r2SCAN+rVV10 run on RbTlSe (P21/m) finished: net magnetization = 0.00 μB per atom